DFT results

amorphous InGaZnO₄ quenched at 3 K/ps, Ga atom (with a share of the trapped electrons; neighbours O at 1.87, 1.89 and 1.93 Å; nearest metal In at 2.67 Å; 3.57 Å from the defect) at interstitial H (charge -1; as a hydroxyl; nearest metals Ga at 2.4 Å, In at 2.5 Å, Zn at 2.6 Å, In at 2.6 Å and Ga at 3.5 Å) by r²SCAN (remark: a learned potential made the glass; metals trap two of the electrons, and in HSE06 such forms are almost never as stable as charge +1; includes a lasting rearrangement of the glass) -> sphere-projected s population difference for the same atom (defective minus defect-free) 0.09